Simulation summary

formula & space group & theory & result \\
\hline
Mg3V2O5 & R-3m & r2SCAN+U & compression modulus 173 GPa \\
BCr$_2$InS$_6$ & C2/m & r2SCAN+rVV10 & formation energy from the elements -0.8 eV/atom \\